Ga₂N₄SnZn in I-42m, no. 121 by PET-OMat-S (machine-learned potential) (remark: without LO-TO splitting) → highest optical phonon frequency at Γ 626 cm-1
Nb₆TiV in P4/mmm, no. 123 by DFT (PBEsol) (remark: without LO-TO splitting) → highest optical phonon frequency at Γ 231 cm-1
Hf₂Ru in P4/mmm, no. 123, with the lattice vectors of Ta₂Ru by hybrid DFT (HSE06) (remark: without LO-TO splitting) → highest optical phonon frequency at Γ 248 cm-1
WPdCu in Cmcm by DFT (PBEsol) (remark: without LO-TO splitting) → highest optical phonon frequency at Γ 240 cm-1
CuInSb in P2₁/m, no. 11 by DFT (PBEsol) (remark: without LO-TO splitting) → highest optical phonon frequency at Γ 194 cm-1
CdCN2 in R-3m, -1.5% biaxial strain in the (11-20) plane by DFT (r2SCAN) (remark: without LO-TO splitting) → highest optical phonon frequency at Γ 2088 cm-1
Mg2SeTe in I-42d by DFT (PBEsol) (remark: without LO-TO splitting) → highest optical phonon frequency at Γ 300 cm-1
K4TlF5 in I4, on the lattice of Rb4TlF5 by DFT (PBEsol) (remark: without LO-TO splitting) → highest optical phonon frequency at Γ 191 cm-1
AlHSe in P1, no. 1, with the lattice vectors of GaSeH by r2SCAN+D3(BJ) (remark: doubtful: the differences between the cells may be largely numerical noise or rounding; without LO-TO splitting) → highest optical phonon frequency at Γ 4360 cm-1
ordered Cd₀.₆Zn₀.₄Te in R3m, no. 160, under uniaxial strain of +3% in the [11-20] direction by DFT (PBEsol) (remark: without LO-TO splitting) → highest optical phonon frequency at Γ 185 cm-1
OSb₂Se₂ in C2/m, no. 12 by HSE06+D3(BJ) (remark: without LO-TO splitting) → highest optical phonon frequency at Γ 612 cm-1
NbNiGe in P63mc by PET-OMat-S (machine-learned potential) (remark: without LO-TO splitting) → highest optical phonon frequency at Γ 261 cm-1
LaIrSn3 in I4mm by PET-OMAD-S (machine-learned potential) (remark: without LO-TO splitting) → highest optical phonon frequency at Γ 223 cm-1
CsRb3S2 in P-4m2 by DFT (r2SCAN) (remark: without LO-TO splitting) → highest optical phonon frequency at Γ 179 cm-1
C₂N₂Nb₃Ti in P4/mmm, no. 123 by PET-OMat-S (machine-learned potential) (remark: without LO-TO splitting) → highest optical phonon frequency at Γ 569 cm-1
cubic perovskite CaFeO₃ in Pm-3m, no. 221 by HSE12 (remark: without LO-TO splitting) → highest optical phonon frequency at Γ 622 cm-1
Cu₃PtTa₂ in R-3m, no. 166 by DFT (r2SCAN) (remark: without LO-TO splitting) → highest optical phonon frequency at Γ 347 cm-1
Ag₂PbS₄Zn in I-4, no. 82, biaxially strained by -1% in the (001) plane by DFT (PBEsol) (remark: without LO-TO splitting) → highest optical phonon frequency at Γ 296 cm-1
As₂BeIn₂P₂Sn in C2, no. 5, at 1 GPa by HISS+SOC (remark: without LO-TO splitting) → highest optical phonon frequency at Γ 548 cm-1
Ga5PAsSb3 in R3m, +1.6% biaxial strain in the (10-10) plane by DFT (r2SCAN) (remark: without LO-TO splitting) → highest optical phonon frequency at Γ 333 cm-1
pyrite-type N₂Si, under uniaxial strain of +1.5% in the [110] direction by DFT (PBEsol) (remark: without LO-TO splitting) → highest optical phonon frequency at Γ 1018 cm-1
ordered Cd₀.₅Mg₀.₅S₀.₅Te₀.₅ in Pmm2, no. 25, under biaxial strain of -2.25% in the (100) plane, other dimensions fixed by DFT (PBEsol) (remark: without LO-TO splitting) → highest optical phonon frequency at Γ 357 cm-1
AgTlTe in Cmcm by PET-OMat-S (machine-learned potential) (remark: doubtful: it relaxed to a cell whose proportions differ from the given one's by over 8%; without LO-TO splitting) → highest optical phonon frequency at Γ 105 cm-1
BiCaClMg in R-3m, no. 166 by PET-MAD-S 1.6+D3(BJ) (machine-learned potential) (remark: without LO-TO splitting) → highest optical phonon frequency at Γ 252 cm-1